- B2 Fe1 Ni1 (Pmn21): AM05 (remark: doubtful) density of states within about 0.2 eV of the Fermi level 0.280 states/eV per atom
- Cu1 Fe1 Li2 O4 (I-4m2): PBE+U density of states within about 0.2 eV of the Fermi level 0.179 states/eV per atom, spin polarisation near the Fermi level 56.85 %, largest spin moment on one atom 3.875 μB
- Bi1 O3 Ru1 (R3c): LDA (VWN) density of states within about 0.2 eV of the Fermi level 0.631 states/eV per atom
- 1T-PdTe2, at 8 GPa: revPBE density of states within about 0.2 eV of the Fermi level 0.449 states/eV per atom, mean Fermi velocity 7.276 10⁵ m/s
- TaVCN (P3m1), +4.5% biaxial strain in the (10-10) plane: LDA density of states within about 0.2 eV of the Fermi level 0.726 states/eV per atom, mean Fermi velocity 2.651 10⁵ m/s
- B11 TiAg (P4/nmm), +1.5% biaxial strain in the (001) plane: PBE density of states within about 0.2 eV of the Fermi level 0.452 states/eV per atom, energy relative to the unstrained cell 3.046 meV/atom, mean in-plane stress, positive in tension 1.972 GPa
- Co1 Cu3 Ni2 (Pmmm), ε_[010] = -2%, uniaxial: LDA (VWN) density of states within about 0.2 eV of the Fermi level 0.850 states/eV per atom, spin polarisation near the Fermi level -56.34 %, largest spin moment on one atom 1.708 μB
- rocksalt CdO: PW91 (remark: doubtful) density of states within about 0.2 eV of the Fermi level 0.043 states/eV per atom
- Au1 Cu3 Ge4 (P2/m), using the AuCu3Sn4 cell parameters: PBEsol density of states within about 0.2 eV of the Fermi level 0.394 states/eV per atom
- Ge1 Ni4 Sn1 (P-6m2), at 2.5 GPa: r²SCAN density of states within about 0.2 eV of the Fermi level 0.582 states/eV per atom
- Fe1 Ru1 (Cm), (001) in-plane biaxial strain of -1%: PBE+rVV10L (remark: doubtful) density of states within about 0.2 eV of the Fermi level 1.426 states/eV per atom
- InCuH2O2 (P-4m2), at 8 GPa: PBE density of states within about 0.2 eV of the Fermi level 0.092 states/eV per atom
- Al5 Ti3 (Pmmm): PBEsol density of states within about 0.2 eV of the Fermi level 0.592 states/eV per atom
- C1 N1 Ti2 (Pmmn), ε_[010] = +1.6%, uniaxial: PBE density of states within about 0.2 eV of the Fermi level 0.302 states/eV per atom
- PbZnSe2 (R-3m), -3.6% biaxial strain in the (0001) plane, other dimensions held: r²SCAN (remark: doubtful) density of states within about 0.2 eV of the Fermi level 0.050 states/eV per atom
- Cu1 Ge1 La1 (P63/mmc), using the LaCuSn cell parameters: WC (remark: doubtful) density of states within about 0.2 eV of the Fermi level 0.212 states/eV per atom
- Au3 In1 Pd1 (P3m1): SCAN density of states within about 0.2 eV of the Fermi level 0.347 states/eV per atom
- In1 Li2 Mg1 (Fm-3m): PBEsol density of states within about 0.2 eV of the Fermi level 0.302 states/eV per atom, mean Fermi velocity 10.01 10⁵ m/s, Drude plasma energy (mean over directions) 6.626 eV, resistivity times mean free path, ρλ (mean over directions) 11.32 10⁻¹⁶ Ω m²
- S4 Ta1 Zr1 (P2/m): optB86b-vdW density of states within about 0.2 eV of the Fermi level 0.367 states/eV per atom
- Rh3Pb2S2 (R-3m): PBE density of states within about 0.2 eV of the Fermi level 0.540 states/eV per atom
- S8 Sn1 Ta1 (P422): PBE density of states within about 0.2 eV of the Fermi level 0.204 states/eV per atom
- Co4 Ge1 Si1 (P-6m2): RPBE density of states within about 0.2 eV of the Fermi level 1.016 states/eV per atom
- Ir2 Nb1 Ta1 (P4/mmm), (001) in-plane biaxial strain of -0.8%: PBEsol density of states within about 0.2 eV of the Fermi level 0.783 states/eV per atom, energy relative to the unstrained cell 2.985 meV/atom, mean in-plane stress, positive in tension -3.538 GPa
- La1 O3 Ti1 (R-3c), at 2 GPa: r²SCAN density of states within about 0.2 eV of the Fermi level 0.459 states/eV per atom
- Se (C2/m): PBE (remark: doubtful: the k-mesh, or the interpolation on it, may be too coarse) density of states within about 0.2 eV of the Fermi level 0.172 states/eV per atom, mean Fermi velocity 5.895 10⁵ m/s
- Au2AgInSn4 (P2/m): LAK density of states within about 0.2 eV of the Fermi level 0.405 states/eV per atom
- Re1 S4 Zr1 (P-6m2), (0001) in-plane biaxial strain of +0.5%: PBE+D3(BJ) density of states within about 0.2 eV of the Fermi level 0.584 states/eV per atom, energy relative to the unstrained cell 0.559 meV/atom, mean in-plane stress, positive in tension 1.154 GPa
- V2O5 (I4/mmm): PBEsol density of states within about 0.2 eV of the Fermi level 0.313 states/eV per atom
- Pt3Pd2Ge2Si3 (Cmmm): AM05 density of states within about 0.2 eV of the Fermi level 0.356 states/eV per atom
- Nb1 O4 V1 (Cmmm): SCAN density of states within about 0.2 eV of the Fermi level 0.385 states/eV per atom, spin polarisation near the Fermi level 83.15 %, largest spin moment on one atom 1.650 μB
- Ga2 Ge2 Se5 (P-3m1), at 2 GPa: LDA density of states within about 0.2 eV of the Fermi level 0.203 states/eV per atom
- N1 Nb1 (Fm-3m): r²SCAN density of states within about 0.2 eV of the Fermi level 0.475 states/eV per atom, mean Fermi velocity 8.495 10⁵ m/s